| Formula | System | Theory | Remark | Result |
|---|---|---|---|---|
| (Sc, V) co-doped rutile TiO2 with 1 Sc and 1 V on Ti sites in 8 formula units | most stable of the configurations tested, unstressed, P1 space group | HSE06 on r²SCAN+rVV10 geometries | not checked against measurements | theoretical band gap 3.2 eV |
| lead-doped Hf0.5Zr0.5O2 in the polar Pca2_1 phase, Pb on 6.25% of cation sites with compensating V_O on 3.12% of O sites | 0 GPa, Hf15Zr15Pb2O62 quasirandom supercell, single configuration | r²SCAN+rVV10 | not checked against measurements | theoretical band gap (counting any defect levels) 3.3 eV |
| Y-doped layered hexagonal Al0.75Sc0.25N (8.33% of cation sites, layers held flat) | +2% biaxial strain relative to the wurtzite phase's (0001) plane, one Al32Sc12Y4N48 SQS cell | HSE06 on r²SCAN+rVV10 geometries | this method missed its lab check | theoretical band gap (counting any defect levels) 2.6 eV |
| ZrO2 in the tetragonal P42/nmc phase with 12.5% aluminum and 6.25% tungsten substitution on the cation sublattice | 0 GPa, Zr26Al4W2O64 quasirandom supercell, single configuration | r2SCAN | not checked against measurements; the tetragonal cell is distorted, and is tetragonal only on average | theoretical band gap (counting any defect levels) 3.3 eV |